Within DFT-PBE, the hafnium titanate(100) surface (I4̄m2) (thickness t = 3.9 Å) is found to have a calculated Eg (direct) of 3.925 eV.